Formula	Case	Functional	Remark	Result
(2×1) phase of H-covered Ge(001)	reaction PH3(g) + H* → PH2* + H2(g) (exchange with a surface group; the two bonds swap partners) at a surface Ge atom, 2.56 nm² cell	r2SCAN+rVV10	-	d(P-Ge) of the new bond, product 2.34 angstrom
the aqueous cleavage of the B-O bond of B(OH)F-OSi(OH)3 (a cluster model of borosilicate glass) by H3PO4	3 further explicit waters, etchant at 1 mol/L, associative path	r2SCAN-D4/SMD//B3LYP-D4	this method missed its lab check; in ωB97M-V/SMD it lies below a neighboring minimum, so is no barrier from that side	Gibbs free energy of the first transition state (B-O bond formation and 2 H transfers) relative to the separated reactants at 25 °C 18.5 kJ mol⁻¹
ZrGa2-type Al$_{2}$Ti	(110) top surface, current along [001], single crystal with fully diffuse surfaces, with the a axis shorter than b	r2SCAN + a Boltzmann size-effect model	not checked against measurements; its bulk resistivity comes from a calculation that missed its lab check	resistivity of a 5 nm wide square wire at 295 K 66.3 μΩ-cm; resistivity of a 10 nm wide square wire at 295 K 44.6 μΩ-cm; resistivity of a 20 nm wide square wire at 295 K 33.2 μΩ-cm
bare RuAl(110)	surface Ru atom (bonded to 6 Al and 4 Ru, and to Ga of the adsorbate; level with the adsorbate-free surface's top heavy atom) beside reacted GaCl3 (split into ClGa (on Ru) and 2 × Cl (on Al and Ru)), coverage 1.00 per nm²	r2SCAN ΔSCF on r2SCAN+rVV10 geometries	its lab check passed, but had no case like this; its calibration, in a metal, may not carry over; other products may be lower	Fermi-referenced Ru 3d5/2 XPS binding energy calibrated to a single measured peak 278.67 eV